First-principles data

| formula | system | theory | remark | thermochemical threshold energy at 0 K [eV] |
|---|---|---|---|---|
| gas-phase dissociative electron attachment e⁻ + CNMe → CH2NC + H⁻ | parent molecule: methyl isocyanide | B2GP-PLYP-D3(BJ)//ωB97X-D3(BJ) | not checked against measurements | 3.47 |
| gas-phase dissociative electron attachment e⁻ + Mo(O)EtCl → Mo(O)Et + Cl⁻ | - | ωB97M-V//ωB97X-D3(BJ) | not checked against measurements; a ground state's spin is unsure | 1.11 |
| dipolar dissociation (DD) channel e⁻ + ZrI4 → I⁻ + [ZrI3]⁺ + e⁻ (gas phase) | - | r2SCAN-D4//ωB97X-D3(BJ) | not checked against measurements | 7.75 |
| gas-phase dissociative ionization e⁻ + n-C3F7OCF=CF2 → CF3CFCF2OCFCF2 + F⁺ + 2 e⁻ | parent molecule: perfluoro(propyl vinyl ether) | PBE0-D3(BJ)//ωB97X-D3(BJ) | - | 22.22 |
| ionizing collision of an electron with a free HfF(OH)3 molecule producing Hf(OH)3 + F⁺ + 2e | - | ωB97M-V//ωB97X-D3(BJ) | not checked against measurements | 24.38 |
| ionizing collision of an electron with a free CH2FCH2 molecule producing C2H3F + H⁺ + 2e | parent molecule: 2-fluoroethyl radical | ωB97M-V//ωB97X-D3(BJ) | not checked against measurements | 14.81 |
| gas-phase dissociative electron attachment e⁻ + SiMe3(nBu) → SiMe2(nBu) + CH3⁻ | - | B2GP-PLYP-D3(BJ)//ωB97X-D3(BJ) | not checked against measurements | 3.91 |
| the gas-phase dissociative ionization e⁻ + MoOCl(NEt2) → MoCl(NEt2)⁺ (rearranged) + O + 2 e⁻ | - | ωB97M-V//ωB97X-D3(BJ) | not checked against measurements; a ground state's spin is unsure | 13.05 |
| the gas-phase dissociative electron attachment e⁻ + Si(SiCl3)Cl2 → Si(SiCl3)Cl⁻ + Cl | - | ωB97M-V//ωB97X-D3(BJ) | not checked against measurements | 1.10 |
| gas-phase dissociative electron attachment e⁻ + SiBr(NMe2)2 → Si(NMe2)2 + Br⁻ | - | B2GP-PLYP-D3(BJ)//ωB97X-D3(BJ) | not checked against measurements | -0.99 |
| gas-phase DEA channel SeO2(OH)2 + e⁻ → SeO2(OH) + OH⁻ | - | PBE0-D3(BJ)//ωB97X-D3(BJ) | not checked against measurements | 1.10 |
| reaction MoO2Cl2(OH2)(g) + e⁻ → MoO2Cl2⁺(g) + H2O(g) + 2e⁻ | - | B2GP-PLYP-D3(BJ)//ωB97X-D3(BJ) | not checked against measurements | 12.32 |